We ran r2SCAN+rVV10 on monoclinic GaAsO$_3$ (space group No. 4) and found that its atomic volume is 13 Å³ per atom.
When MgMnCrSe3 (space group Cm) (double counting: following, kelvin: 600) is calculated with PBEsol+DMFT at 600 K, paramagnetic, the DMFT band gap in the paramagnetic phase is 0.0 eV, the largest screened local moment along one axis from paramagnetic DMFT is 4.8 μ_B and the highest DMFT-calculated instantaneous local moment along the quantization axis is 4.80 μ_B.
We ran HSE06 on RbKIF2 (space group I4/mmm) and found that its calculated band gap is 2.1 eV.
We ran PBE on tetragonal NaH$_4$F$_5$ (space group No. 88) and found that its modulus of rigidity is 6.5 GPa and its tensile modulus is 17 GPa.
We ran PBE on tetragonal YAu$_6$Cd (space group No. 123) and found that its calculated band gap is 0.0 eV.
When tetragonal W$_4$CoB (space group No. 97) is calculated with r2SCAN, the maximum on-site magnetic moment is 0.90 μ_B, the net magnetization is 0.17 T, the abs((N_↑ − N_↓)/(N_↑ + N_↓)) at E$_F$ is 12 % and the min(E$_{non}$-FM) − E$_{FM}$ is 2 meV per magnetic atom.
When monoclinic LiMn$_3$O$_6$ (space group No. 8) is calculated with r2SCAN+U, the crystallographic density D$_x$ is 4.61 g/cm^3 and the formation energy ΔE$_{cp}$ relative to the most competing phases is 12 meV atom⁻¹.
We ran r2SCAN on Fe2IrSi (space group F-43m) and found that its crystallographic density D$_x$ is 11.31 g/cm^3, its E$_{coh}$ per atom is 5.65 eV per atom and its DOS at E$_F$ is 0.41 per eV per atom.
We ran r2SCAN on rhombohedral SrMgSe$_2$ (space group No. 166) and found that its magnetic moment is 0.0 μ_B/atom.
We ran HSE06 on CuHg2AsS4 (space group Cm) and found that its calculated E$_g$ (direct) is 2.13 eV and its calculated E$_g$ (with SOC) is 1.99 eV.
We ran r2SCAN+rVV10 on CaCr2O4 (space group Pmmn) and found that its crystallographic density D$_x$ is 4.30 g/cm^3, its formation energy ΔE$_{cp}$ relative to the most competing phases is 21 meV atom⁻¹ and its E$_{coh}$ per atom is 5.78 eV per atom. When CaCr2O4 (phase not stated) is measured, the density is 4.8 g/cm³ (pycnometry).
When tetragonal ScMn$_3$FeIr$_5$ (space group No. 109) is calculated with r2SCAN, the magnetic moment is 0.0 μ_B/atom.